Calculated properties

With r2SCAN meta-GGA, we obtain for Li₃CdSc₈Ni₄ (I4/mmm) a volume of 18.7 Å³/atom.